Within DFT-PBEsol, tetragonal MoPt3Cu2 in P4/mmm (+0.5% biaxial strain in the (001) plane) is found to have a density of states N(E) averaged over approximately E_F ± 0.2 eV of 0.603 states/eV per atom, an E_strained − E_unstrained of 0.536 meV/atom and a mean in-plane stress σ_∥ (positive = tensile) of 1.326 GPa.
Within WC, tetragonal Pd6NiBi in P4/mmm is found to have a density of states N(E) averaged over approximately E_F ± 0.2 eV of 1.403 states/eV per atom, a DOS spin polarization near E_F of -45.72 % and a maximum local spin moment of 0.780 μ_B.
Within DFT-PBEsol, hexagonal Sc3CoPb3Ge2 in P-62m is found to have a density of states N(E) averaged over approximately E_F ± 0.2 eV of 0.830 states/eV per atom, a DOS spin polarization near E_F of -0.25 % and a maximum local spin moment of 0.376 μ_B.
Within r2SCAN+D3(BJ), InTe2 in P63/mmc is found to have a density of states N(E) averaged over approximately E_F ± 0.2 eV of 0.508 states/eV per atom and a relative energy vs. the Cmcm polymorph of 155.1 meV/atom.
cubic TaRuCoGa in F-43m (-1% biaxial strain in the (111) plane) was studied in HISS, where its density of states N(E) averaged over approximately E_F ± 0.2 eV equals 0.229 states/eV per atom, its DOS spin polarization near E_F equals 99.99 % and its maximum local spin moment equals 1.557 μ_B.
orthorhombic Lu3CP in Cmcm was studied in BLYP, where its density of states N(E) averaged over approximately E_F ± 0.2 eV equals 0.755 states/eV per atom.
A15 Nb3Al (-1.5% uniaxial strain along [001], other dimensions held) was studied in r2SCAN+SOC, where its density of states N(E) averaged over approximately E_F ± 0.2 eV equals 1.379 states/eV per atom, its E_strained − E_unstrained equals 2.044 meV/atom and its σ (uniaxial, tension positive) equals -3.390 GPa.
rhombohedral Sc2AsSb in R-3m (+0.75% biaxial strain in the (10-10) plane) was studied in mBEEF, where its density of states N(E) averaged over approximately E_F ± 0.2 eV equals 0.154 states/eV per atom and its mean Fermi velocity ⟨v_F⟩ equals 6.534 10⁵ m/s.
Within r2SCAN-L, orthorhombic Cu3Ag2Sn in Amm2 (+3.6% uniaxial strain along [100]) is found to have a density of states N(E) averaged over approximately E_F ± 0.2 eV of 0.287 states/eV per atom.
orthorhombic PdAg2Se in Cmcm (on the lattice of PdAg2S) was studied in DFT-r2SCAN, where its density of states N(E) averaged over approximately E_F ± 0.2 eV equals 0.117 states/eV per atom.
tetragonal Fe2NiSi in P4/mmm was studied in DFT-r2SCAN, where its density of states N(E) averaged over approximately E_F ± 0.2 eV equals 0.529 states/eV per atom, its mean Fermi velocity ⟨v_F⟩ equals 3.830 10⁵ m/s, its DOS spin polarization near E_F equals -9.80 %, its elastic stiffness c11 equals 220.4 GPa, its elastic stiffness c12 equals 231.2 GPa and its elastic stiffness c13 equals 116.2 GPa.
Within DFT-HSE06, monoclinic NbTa4PtAl2 in Pm (on the lattice of NbMo4PtAl2) is found to have a density of states N(E) averaged over approximately E_F ± 0.2 eV of 0.339 states/eV per atom.